In6Li6Mg6SeTe17 (#1); HSEsol; net magnetization: 0.0 Bohr magnetons per atom
Fe5MgO24V6 (#2); r2SCAN+U; mass density: 3.85 g cm⁻³; energy relative to competing phases: 32 meV per atom
MoPt2-type Pt2W(101); learned potential, on a structure that it relaxed and DFT didn't; MLIP adsorption energy of H (MLIP-relaxed structure, no DFT relaxation): -0.51 eV
Rh2PdIn2S2 (C2/m); HSE06; net magnetization: 0.0 Bohr magnetons per atom